Calculated properties

With rev-vdW-DF2, we obtain for the band of the bend of OH bonded to two Al (the higher in wavenumber of 2 such; 5 modes per cell) at the reacting site before the step O-H* + RuCp2 → O-Ru(C5H5)* + CpH on hydroxyl-terminated α-Al2O3(0001) (15.3 μ-OH/nm²) (1.4 nm² surface cell) (remark: not checked against measurements) an infrared intensity I_⊥ (per cell, field perpendicular to the surface plane) of 50 km/mol.

Calculations on the recoil ejection of Cl from the surface of Cl-modified Ge(100) (4.7 Cl atoms/nm² added to the clean p(2×2) buckled-dimer surface) (outward normal impulse on an outermost chlorine atom bound to 1 surface germanium atom, 1.28 nm² simulation cell at 0 K) with r²SCAN yield an initial length of the Cl–Ge bond to the surface of 2.17 Å and a net Bader charge of the kicked chlorine atom prior to recoil of -0.50 e.

With r2SCAN+rVV10, we obtain for a periodically repeated stack of (001)-oriented TiO2 and HfO2 layers on a common anatase lattice (alternating 5 and 1 cation planes, zero stress, space group C2) (remark: not checked against measurements) an average Ti–ligand bond length of 1.953 Å, a shortest Ti bond length of 1.929 Å, a CN_eff(Ti) of 6, a largest titanium shift from the ideal position of 0.16 Å, an average Hf–ligand bond length of 2.037 Å and a shortest Hf bond length of 1.999 Å.

Calculations on the Ni_Cu-B_i pair in Cu (copper) [Fm-3m] (periodic simulation cell of 108 sites) with r²SCAN (remark: not checked against measurements; the lone B has another site of nearly the same energy) yield a binding energy of the lowest-energy configuration found (positive = attractive) of 0.467 eV.

Calculations on the reaction O-ZnCl* + H2O → O-Zn(OH)* + HCl (co-reactant's ligand exchange; following O-H* + ZnCl2 → O-ZnCl* + HCl; the grafted Zn is bonded to one O and one OH of the surface) on α-cristobalite SiO2(101) with 4.9 single silanols per nm² (1.63 nm² cell) with HSE06-D3(BJ)//r2SCAN+rVV10 yield a computed energy gap of the unreacted thin slab including surface states of 6.91 eV, a highest occupied orbital energy E_HOMO of the unreacted slab (vacuum level at zero) of -8.77 eV, a lowest unoccupied energy level of the starting slab with respect to vacuum of -1.86 eV, a computed gap between the highest occupied and lowest unoccupied levels of the thin slab at the transition state (surface states included) of 5.98 eV, a computed energy gap of the reacted thin slab including surface states once any gaseous product has left of 6.75 eV and an energy of the slab's highest occupied state with respect to vacuum after reaction and desorption of any gaseous byproduct of -8.39 eV.

Calculations on a top La atom (originally bonded to 8 Cl) carrying 3 OH (the surface has 3 Cl fewer) on (10-10) surface of LaCl3 (1.96 nm² supercell) with r2SCAN+rVV10 yield a net Bader charge on the La atom of 2.22 e, a total Bader charge of the ligands of -2.14 e, an outward relaxation of the La atom of -0.27 Å, a bond length from the La atom to its nearest bonded surface atom of 2.89 Å and a no. of La-surface bonds left of 5.

With harmonic transition-state theory on optB88-vdW//rev-vdW-DF2, we obtain for Al(C2H5)3Cl* → Al(C2H5)3* + Cl* on Al/Cu-terminated θ-CuAl2(101) (remark: the same calculation in rev-vdW-DF2 missed its lab check on barriers; only an estimate, as no saddle converged) a log10(k_f/s⁻¹) at 200 °C of 9.8, a log10(k_f/s⁻¹) at 300 °C of 10.3, a log10(k_f/s⁻¹) at 400 °C of 10.6 and a log10 of the site-normalized backward rate constant in s⁻¹ at unit coverages, 300 °C of 8.2.

Calculations on AlH3(N(CH3)3) on Mo(110) with 5.3 I nm⁻² preadsorbed (supercell area of 1.12 nm²) with r2SCAN+rVV10//rev-vdW-DF2 (remark: the same calculation in rev-vdW-DF2 missed its lab check on clean surfaces; it may split as it lands) yield a ΔE_ads (negative for stable adsorption) of -2.76 eV.

With PBEsol on HSE06 geometries, we obtain for iridium incorporated on the hafnium sublattice (Ir_Hf) in monoclinic hafnia [P2_1/c] (charge -2, spin 1/2, about C1 symmetry, nucleus: O with 1 Ir at 1.99 Å and 3 Hf at 2.11 to 2.25 Å, 1.99 Å from the atom with the most spin) (remark: this charge is never the stable one) an isotropic ¹⁷O HFCC of -4.91 MHz, a ¹⁷O dipolar hyperfine coupling T (A∥ = a_iso + 2T) of -10.7 MHz, a ¹⁷O quadrupole coupling constant of -2.56 MHz and an atomic spin population (Voronoi partitioning) of 0.075 electrons.

With GGA-PBEsol, we obtain for antisite mixing between the sublattices of CoSi2 (cobalt disilicide) [Fm-3m] (long-range order parameter S = 0.50 (S = 1 fully ordered, S = 0 fully random), ferromagnetic starting moments) (remark: the lattice partly rebuilt itself on relaxing; a cell changed shape, which a film might not allow; not fully relaxed) a minimum interatomic distance r_min for Co-Co pairs of 2.24 Å, a minimum Co–Si nearest-neighbor distance of 2.10 Å and a minimum interatomic distance r_min for Si-Si pairs of 2.29 Å.

Calculations on the isolated Sn adatom on Ti(0001) at an A step (square microfacet) with transition-state theory on RPBE with PBEsol's prefactor (remark: the same calculation in r2SCAN+rVV10 missed its lab check on barriers) yield a step-down hop rate per path at 25 °C of 1.5e-05 s⁻¹, a step-down hop rate per path at 100 °C of 0.046 s⁻¹, a step-down hop rate per path at 250 °C of 450 s⁻¹ and a step-down hop rate per path at 400 °C of 72000 s⁻¹.

Calculations on the aqueous reaction HF + Si(OH)3(Si(OH)3) → SiH(OH)3 + SiF(OH)3 (undissociated molecules at 1 mol/L in pure water, no explicit solvent) with r2SCAN-D4/SMD//B3LYP-D4 (remark: checked against only a few measurements; the continuum hydrates HF too weakly) yield a Gibbs free energy change for the reaction at 25 °C of -174.2 kJ mol⁻¹.